We ran HSE06 on CN substituting for Se in freestanding monolayer 2H-MoSe2 (remark: not checked against measurements) and found that its formation energy when neutral (from graphite, N2 gas and solid Se) is 3.56 eV.

When the reaction Hf(NMe2)4 → C8H23HfN4* + H* (by C-H scission; Hf(NMe2)4 = tetrakis(dimethylamido)hafnium) at a full inhibitor layer of C6H6 (bound by C6H6 → C6H6*; 2.5 per nm²), less one molecule per cell, on bare Ru(0001) (1.57 nm² cell, gas at 10 Pa) is calculated with transition-state theory on r2SCAN+rVV10 (remark: not checked against measurements; an unconfirmed saddle; no path to this product was searched; the inhibitors move aside, over an unknown barrier; with estimated vibrations), the log10 of the reverse rate constant in s⁻¹ (250 °C) is 0.5.

When the isolated neutral Cl–Ag diatomic system (lowest-lying state found, classical elastic scattering, repulsive part of the interaction, Ag initially at rest, vs. Cl lab kinetic energy) is calculated with scalar-relativistic r2SCAN (remark: not checked against measurements), the nuclear stopping cross section (at 133 eV) is 189 eV Å², the nuclear stopping cross section (at 399 eV) is 354 eV Å², the nuclear stopping cross section (at 1329 eV) is 637 eV Å² and the nuclear stopping cross section (at 3986 eV) is 930 eV Å².

When a Zn atom (bonded to 4 O at 1.93 to 2.05 Å) in amorphous mixed oxide of indium, gallium and zinc in the atomic proportions 2:3:1 (quenched sample no. 2, free of defects) is calculated with HSE06 on r2SCAN geometries (remark: such values missed their lab check; a learned potential made the glass), the quadrupole coupling C_Q of ⁶⁷Zn is 22.9 MHz.

When a free-standing (101) slab of polar orthorhombic (Pca21) Hf0.5Zr0.5O2 with 8 cation layers (polar axis [001], Hf planes alternating with Zr planes, O → 2 F substitution at a coverage of 3 per 37 Å² on each surface) is calculated with r2SCAN+rVV10 (remark: not checked against measurements), the mean bond length in cation layer 7 (counted from the polarization's positive face) is 2.115 Å and the mean bond length in cation layer 8 (counted from the polarization's positive face) is 2.059 Å.

We ran r2SCAN+rVV10 on a free-standing GeO2(110) thin film (rutile, P42/mnm, 4 cation layers) (2×1 slab model with a 36 Å² cross section, 5 H2O added to each of its two faces) (remark: not checked against measurements; some molecules are loosely bound and turn easily; sensitive to the arrangement of H; the k-mesh can miss a band edge) and found that its ionisation energy (mean of both faces) is 5.66 eV, its electron affinity (mean of both faces) is 2.75 eV and its computed band gap (counting any surface states) is 2.9 eV.

We ran LAK on r2SCAN+rVV10 geometries on 2H-MoSe2 (P63/mmc) with V on 12.5% of the Mo sites (2.0×10²¹ cm⁻³) (bulk layered crystal, periodic array of neutral dopants, at the undoped r2SCAN+rVV10 lattice, no spin-orbit coupling) (remark: not checked against measurements) and found that its mean energy of the minority-spin V d level in the conduction band (above the valence band edge) is 1.88 eV, its bottom of the minority-spin V d level in the conduction band (above the valence band edge) is 1.27 eV, its top of the minority-spin V d level in the conduction band (above the valence band edge) is 2.36 eV, its filling of the minority-spin V d level in the conduction band is 0.0 % and its share on V of the minority-spin V d level in the conduction band is 36 %.

We ran r2SCAN on Si3Ge (P-4m2) with N on 2.08% of the Si sites (7.5×10²⁰ cm⁻³) (ordered alloy, periodic array of neutral dopants, site beside 4 Si, at the undoped r2SCAN lattice, site symmetry m, no spin-orbit coupling) (remark: not checked against measurements) and found that its band velocity relative to the undoped band's (corrected for the array's band folding, conduction band, at the level that one electron per dopant would reach) is 0.72, its spectral weight kept by the unfolded band (conduction band, at the level that one electron per dopant would reach) is 61 %, its share of the band on N (conduction band, at the level that one electron per dopant would reach) is 3.3 % and its share of the band on the replaced atom before doping (conduction band, at the level that one electron per dopant would reach) is 1.5 %.

We ran r2SCAN+rVV10 on the reaction Si2H6(g) + H* → SiH3* + SiH4(g) (exchange with a surface group; the molecule's Si atom gives one of its own H atoms to the leaving group, and takes the surface's) at a surface Si atom on H-covered Si(001)-2×1 (2.36 nm² cell) and found that its lower bound on the transition state's imaginary frequency is 50 cm-1.

We ran PBEsol ΔSCF on r2SCAN+rVV10 geometries on a surface O atom (bonded to H and 2 Hf, and to Zr of the adsorbate; 2.2 Å below the adsorbate-free surface's top heavy atom) beside intact adsorbed ZrCl4 on amorphous HfO2 bearing 6.7 OH groups per square nanometer (surface coverage 0.84 nm⁻²) (remark: its lab check passed, but had no case like this; one small patch, and a learned potential made the glass; a bond of the surface opens) and found that its core-level O 1s binding energy (from the vacuum level of the adsorbate-free surface, calibrated to one measured line) is 536.60 eV and its core-level O 1s binding-energy shift (relative to the substrate's own line) is 2.09 eV.

We ran ωB97M-V/SMD//B3LYP-D4 with 12 explicit outer waters and a learned potential's vibrations on the aqueous conversion of [Cu(NH3)3(H2O)2]²⁺ (square pyramidal, doublet) to [Cu(NH3)3(H2O)3]²⁺ (octahedral, doublet) (liquid water as the balancing species) (remark: not checked against measurements; unsure by about 10 kJ/mol) and found that its standard Gibbs energy change at 25 °C is 0.0 kJ/mol.

When the gas-phase reaction Mg(nPr)Cl → MgCl + nPr is calculated with a collision-limit estimate on r2SCAN-D4//PBE0-D3(BJ) (remark: not checked against measurements), the log10 of an upper bound on the high-pressure rate constant in s⁻¹ (200 °C) is -5.5, the log10 of an upper bound on the high-pressure rate constant in s⁻¹ (300 °C) is -1.3 and the log10 of an upper bound on the high-pressure rate constant in s⁻¹ (400 °C) is 1.6.

When the gas-phase reaction Rh(C2H4)2(acac) → Rh(C2H4)(acac) + C2H4 (acac: acetylacetonate) is calculated with a collision-limit estimate on ωB97M-V//PBE0-D3(BJ) with Lindemann falloff (remark: not checked against measurements), the log10 of an upper bound on the rate constant in s⁻¹ (300 °C, in 100 Pa of N2) is 4.4.

We ran PBEsol + Landauer transport on C at the asymmetric grain boundary (Σ75, 52.2°, (3 -4 0)/(2 -11 10)) in face-centered cubic Ir (lowest arrangement found, 5.41 solute atoms per nm²) (remark: the same calculation in r2SCAN missed its lab check on pure metals' clean boundaries; the solute changed the boundary's structure) and found that its specific resistance added to the clean boundary's is 0.12 fΩ m², its specific resistance is 0.692 fΩ m², its mean electron reflection probability (incident from the (3 -4 0) grain) is 58.9 %, its mean electron reflection probability (incident from the (2 -11 10) grain) is 58.3 % and its Landauer conductance per area is 0.8463 ×10¹⁵ S/m².

We ran vdW-DF2 on Hf(NEt2)4 adsorbed on bare Mo(110) (molecular adsorption, coverage 0.65 nm⁻²) (remark: the same calculation in r2SCAN+rVV10 missed its lab check) and found that its adsorption energy (negative if bound) is -0.75 eV.

When the AsF3⁻ + F dissociation channel of isolated AsF4⁻ is calculated with ωB97M-V//ωB97X-D3(BJ) (remark: not checked against measurements), the dissociation energy at 0 K is 5.21 eV.